DFT results

GaIn₃P₂Sb₂ (space group Cm, monoclinic), at a pressure of 2 GPa; SG4 (remark: without LO-TO splitting); top zone-centre optical mode 332 cm^-1
Al₂ZnW (space group I-4m2, tetragonal), at a pressure of 10 GPa; HISS (remark: without LO-TO splitting); top zone-centre optical mode 403 cm^-1